| Compound | Space group | Functional | Remark | Result |
|---|---|---|---|---|
| LuMn2Sb2 | P-3m1 | PET-OMat-S (machine-learned potential) | - | second-order elastic constant C11 85.49 GPa; second-order elastic constant C12 58.82 GPa; second-order elastic constant C13 10.41 GPa; second-order elastic constant C33 47.72 GPa; second-order elastic constant C44 0.10 GPa |
| Ta | Fm-3m | PET-MAD-S 1.6 (machine-learned potential) | doubtful: the cell is unstable against strain in DFT | second-order elastic constant C11 80.80 GPa; second-order elastic constant C12 203.8 GPa; second-order elastic constant C44 44.62 GPa |
| SrSnO2 | P4mm | rVV10 | doubtful: the cell is unstable against strain in DFT | second-order elastic constant C11 71.04 GPa; second-order elastic constant C12 98.42 GPa; second-order elastic constant C13 36.59 GPa; second-order elastic constant C33 28.81 GPa; second-order elastic constant C44 21.12 GPa |
| AgPd2Sn | F-43m | PET-OMAD-S (machine-learned potential) | - | second-order elastic constant C11 132.9 GPa; second-order elastic constant C12 147.3 GPa; second-order elastic constant C44 68.13 GPa |
| AuMnAs | P4/nmm | PET-OMat-S (machine-learned potential) | not the ground state | second-order elastic constant C11 101.9 GPa; second-order elastic constant C12 145.1 GPa; second-order elastic constant C13 58.55 GPa; second-order elastic constant C33 120.1 GPa; second-order elastic constant C44 3.05 GPa |
| CdPbTe2 | P3m1 | PBEsol | doubtful: the cell is unstable against strain in DFT | second-order elastic constant C11 39.59 GPa; second-order elastic constant C12 22.89 GPa; second-order elastic constant C13 24.02 GPa; second-order elastic constant C33 50.32 GPa; second-order elastic constant C44 -12.57 GPa |
| Mo3IrPt2Si3 | P3m1 | PET-OMat-S (machine-learned potential) | - | second-order elastic constant C11 247.2 GPa; second-order elastic constant C12 181.8 GPa; second-order elastic constant C13 144.0 GPa; second-order elastic constant C33 284.8 GPa; second-order elastic constant C44 -0.88 GPa |
| ordered Ca0.5Sr0.5PtO3 | P-6m2 | PBEsol | doubtful: the cell is unstable against strain in DFT | second-order elastic constant C11 153.6 GPa; second-order elastic constant C12 62.62 GPa; second-order elastic constant C13 51.99 GPa; second-order elastic constant C33 244.0 GPa; second-order elastic constant C44 -36.72 GPa |
| B2 RuTa | Pm-3m | optB88-vdW | doubtful: the cell is unstable against strain in DFT | second-order elastic constant C11 155.4 GPa; second-order elastic constant C12 299.4 GPa; second-order elastic constant C44 76.72 GPa |
| Ni3Cu3Al2 | R-3m | MACE-MPA-0 (machine-learned potential) | - | second-order elastic constant C11 273.5 GPa; second-order elastic constant C12 115.0 GPa; second-order elastic constant C13 69.47 GPa; second-order elastic constant C33 280.5 GPa; second-order elastic constant C44 39.74 GPa |
| CsTlPtCl3Br3 | R3m | PBE | - | second-order elastic constant C11 12.56 GPa; second-order elastic constant C12 5.26 GPa; second-order elastic constant C13 4.40 GPa; second-order elastic constant C33 17.94 GPa; second-order elastic constant C44 -0.96 GPa |
| Cd3In | Pm-3m | PET-OMat-S (machine-learned potential) | - | second-order elastic constant C11 41.43 GPa; second-order elastic constant C12 29.98 GPa; second-order elastic constant C44 -2.36 GPa |